Calculated properties

Task: estimate the DFT-r2SCAN result for CsLiCl2 (P4/nmm) (partner: Li(001)).
Answer: r2SCAN work of adhesion to Li(001) 0.14 J/m^2, r2SCAN wetting ratio with Li(001) 0.15 and interface energy γ_int with the (001) face of lithium from r²SCAN 0.42 J/m^2